With LAK on r2SCAN geometries, we obtain for an O atom (bonded to 4 In; 3.11 Å from the defect) at an O vacancy holding one H (charge +1; as H on metal; the missing O was bonded to 4 In; nearest metals In at 2.1 Å, In at 2.2 Å, In at 2.3 Å, In at 3.0 Å and Ga at 3.3 Å) in amorphous In-Ga oxide (In:Ga = 3:1) (remark: such values missed their lab check; a learned potential made the glass) a quadrupole coupling C_Q of ¹⁷O of 1.71 MHz. With r2SCAN+rVV10//rev-vdW-DF2, we obtain for an adlayer of acac on Al-terminated θ-CuAl2(001) (1.46 nm² cell, acac: acetylacetonate) (remark: not checked against measurements; may be too high, as it was run without spin) a mean formation energy per adsorbate (0.7 per nm², against CH4(g), H2O(g) and H2(g)) of 3.07 eV. Calculations on a free-standing (001) film of 6 cation layers cut from monoclinic (P21/c) ZrO2 (with 1 HF taken up on each face per 27 Å² cell) with HSE06 on r2SCAN+rVV10 geometries (remark: not checked against measurements) yield a surface energy (mean of both faces, relative to the crystal and free HF at 0 K) of 0.11 J/m2, an energy relative to the bulk monoclinic (P21/c) phase and free HF at 0 K of 30.5 meV per cation and an energy change from the bare film (per HF taken up, negative if favorable) of -2.290 eV. With r2SCAN, we obtain for an O atom (bonded to 1 Ga and 2 Zn; 3.06 Å from the defect) at an O vacancy (charge +2; the missing O was bonded to 1 Ga and 3 Zn; nearest metals Zn at 1.8 Å, Ga at 2.0 Å, Zn at 2.8 Å, Zn at 2.8 Å and In at 3.5 Å) in a-InGaZnO4 at a low density of 5.24 g/cm³ (remark: such values missed their lab check; a learned potential made the glass; includes a lasting rearrangement of the glass) a quadrupole coupling C_Q of ¹⁷O of 4.81 MHz and a field-gradient asymmetry η of 0.63.